Simulation summary

| formula | space group | method | heat of formation [eV/atom] |
|---|---|---|---|
| orthorhombic Hf₃Ga₂Sb | Pbcm | DFT-r2SCAN | -0.62 |